DFT results

Crystal	Space group	Case	Functional	Mass per unit volume [g/cm3]	Mean nearest-neighbour (NN) spacing [Å]	Length of lattice vector a [Å]	Lattice constant c [Å]	Average distance d_avg from Y to the 14 nearest atoms [Å]	Average distance d_avg from Lu to the 14 nearest atoms [Å]
LuNi4Sb2Y	No. 164	2 + 2 superlattice	DFT (r2SCAN)	9.020	2.636	4.258	17.40	3.069	3.017